r²SCAN predicts that O on Ge's site in zinc-blende GeSi in F-43m (ordered model, charge -1, 1 unpaired electron, O relaxed off the site, like an interstitial beside a vacancy) has a distance of the oxygen atom from its nominal lattice position of 1.21 Å.